Simulation summary

At the DFT (PBEsol) level, CsAg2Cl3 (Immm) shows a cell volume per atom of 27.0 Å^3/atom.
At the SCAN level, RaPtBr6 (R-3m) shows a calculated Eg^dir of 1.167 eV.
At the r2SCAN meta-GGA level, MnFeCoSn (Pmmm, orthorhombic) (remark: doubtful) shows a modulus of rigidity (Hill average) of 64.72 GPa, a VRH Young's modulus of 163.5 GPa, a ν_VRH of 0.263, a polycrystalline P-wave velocity of 4.899 km s⁻¹, a transverse elastic wave velocity in the polycrystal of 2.778 km s⁻¹ and a θD from elastic constants of 379.1 K.
At the r2SCAN+rVV10 level, CuSnSeS2 (C2/m, monoclinic) shows an E_f of -0.33 eV atom⁻¹.
At the DFT (PBEsol) level, ordered In0.8Al0.2As0.4Sb0.6 (Cm, monoclinic) shows an E_f of -0.12 eV atom⁻¹.
At the TASK level, InAl2P2Bi (Cm, monoclinic) (lattice fixed to that of InAl2P2Sb) shows a calculated Eg^dir of 1.509 eV.
According to MACE-MPA-0 (machine-learned potential), TiPtRhZn (I-4m2, tetragonal) has a cell volume per atom of 14.7 Å^3/atom.
At the HSE06 hybrid DFT level, PbSnTe2 (Pmmn, orthorhombic) shows a calculated band gap of 0.66 eV.